{"compound": "NiSi2-on-NiSi2(111) thermal ALD (Si-terminated starting surface, Ni(CH2CHCH2)2 pulse, then SiHCl3 pulse, then H2 pulse)", "system": "doses: 10 Pa for 2 s then 100 Pa for 10 s then 100 Pa for 10 s, with 5 s purges", "method": "a mean-field microkinetic model on optB88-vdW//rev-vdW-DF2 (worse than guessing on published processes)", "remark": "this model missed its lab check; growth from the precursor alone may be false; the model has no sink for the precursor's carbon, so any that stays limits growth; saturation is unsure, as dense layers rebuild the surface; no growth of NiSi2; that may be false, as this functional puts deposition too far uphill", "net Ni growth per cycle (100 °C) [atoms/nm²]": 0.048, "net Si growth per cycle (100 °C) [atoms/nm²]": 0.024}
{"compound": "platinum", "space_group": "Fm-3m", "system": "(701)-oriented surface, vicinal to (100), no surface reconstruction", "method": "LDA on rescaled PBEsol geometries", "remark": "not checked against measurements", "work function [eV]": 5.93, "experiment": "Pt (Fm-3m): work function = 5.7 eV (approximate value)"}
{"compound": "V_O defect in the interface region of a-HfO2 on a-SiO2", "system": "5.6 Å into the amorphous HfO2 from interface 2, total charge +1, reaction: H in the O vacancy → the vacancy + H on a nearby anion", "method": "HISS", "remark": "one path at one site in one model; not checked against measurements", "forward barrier [eV]": 3.41}
{"compound": "iridium monosilicide", "space_group": "Pnma", "system": "magnesium impurity atoms dissolved, chemical-potential range limited by precipitation of the pure elements or by vacancies forming spontaneously, without other compounds as competing phases", "method": "RPBE on r2SCAN geometries", "remark": "not checked against measurements", "equilibrium activation energy of diffusion as an interstitial, from its most stable site (Ir-rich) [eV]": 2.57, "equilibrium activation energy of diffusion as an interstitial, from its most stable site (Si-rich) [eV]": 3.40}